DFT results

Within transition-state theory on rev-vdW-DF2//r2SCAN+rVV10 (no better than guessing on published processes), the initial uptake of trichloro(cyclopentadienyl)hafnium after the inhibitor bis(dimethylamino)dimethylsilane (100 Pa; a full layer wherever it stays) on clean Cu(111) vs. amorphous HfO2 with 6.7 OH/nm² (precursor at 10 Pa) (remark: this method missed its lab check on sticking probabilities; first steps on ideal surfaces, not a film's selectivity; one patch of a glass that a learned potential made; the limits are for a further step that takes 1 s or no time; this approach missed its lab check on selectivity; uptake on HfO2 is rough) is found to have a lower estimate of log10 of the relative uptake rate, Cu(111) vs. HfO2, at T = 150 °C of 5.0, a lower estimate of log10 of the relative uptake rate, Cu(111) vs. HfO2, at T = 250 °C of 1.3, a lower estimate of log10 of the relative uptake rate, Cu(111) vs. HfO2, at T = 350 °C of -1.2, a maximum log10 ratio of uptake rates, Cu(111) over HfO2, at 150 °C (upper bound) of 14.6, a maximum log10 ratio of uptake rates, Cu(111) over HfO2, at 250 °C (upper bound) of 11.9 and a maximum log10 ratio of uptake rates, Cu(111) over HfO2, at 350 °C (upper bound) of 9.8.